DFT results

formula, system, theory, remark, BE(Rh 3d5/2) relative to the Fermi edge with single-line experimental calibration [eV], ΔEB(Rh 3d5/2) relative to the substrate line [eV], initial-state contribution to the substrate-referenced rhodium 3d5/2 binding-energy shift [eV], final-state component of the Rh 3d5/2 CLS (referenced to the substrate line) [eV]
clean Rh(111), "surface Rh atom (bonded to 9 Rh, and to Zn of the adsorbate; level with the adsorbate-free surface's top heavy atom; one of 3 alike) beside reacted ZnEt2 (split into C2H5Zn (on Rh) and C2H5 (on Rh)), coverage = 1.01/nm2", r2SCAN ΔSCF on r2SCAN+rVV10 geometries, "its lab check passed, but had no case like this; other products may be lower", 306.81, -0.41, -0.48, 0.07